LaS(100)/ThP(100) by r2SCAN+rVV10 → work of separation 2.03 J/m², shortest distance across 2.92 Å, contact potential -0.850 eV
Pt(111)/NdCd(111) by r2SCAN+rVV10 → work of separation 4.01 J/m², shortest distance across 2.74 Å, contact potential 3.23 eV
Ti5Si4(100)/AlSb(110) by r2SCAN+rVV10 (remark: this method failed a lab check: work of separation) → work of separation 1.90 J/m²
Si2CN4(100)/cubic CuI(110) by r2SCAN+rVV10 → work of separation 0.330 J/m², shortest distance across 1.88 Å, interface dipole 0.0396 eV
Cr(110) on TiN(110) (rock salt structure) by r2SCAN+rVV10 → work of separation 3.69 J/m², work of adhesion (at most twice the metal's surface energy) 3.69 J/m², contact angle 79.8 degrees, spacing 1.91 Å
Pd3S(110)/TiSi2(111) [Fddd], fit 2 by r2SCAN+rVV10 → work of separation 3.39 J/m², shortest distance across 2.26 Å, contact potential 0.347 eV
TlBr(110)/WSe2(0001) by r2SCAN+rVV10 → work of separation 0.309 J/m², shortest distance across 3.50 Å, interface dipole 0.123 eV
Al(100)/ZnAs2(100) by r2SCAN+rVV10 (remark: this method failed a lab check: work of separation) → work of separation 0.940 J/m²
CuMnAs(001)/LiAlGe(100) by r2SCAN+rVV10 (remark: this method failed a lab check: work of separation) → work of separation 2.32 J/m²
Pm-3m SrTl(110) on Pnma NaMgF3(010) by r2SCAN+rVV10 (remark: this method failed a lab check: work of separation) → work of separation 0.519 J/m²
InN(11-20)/rhombohedral BaTiO3(11-20) by r2SCAN+rVV10 → work of separation 1.30 J/m², shortest distance across 2.09 Å, interface dipole 0.524 eV
Fm-3m Co2FeAl(100) on P4/nmm SmSF(001) by r2SCAN+rVV10 (remark: this method failed a lab check: work of separation) → work of separation 2.53 J/m²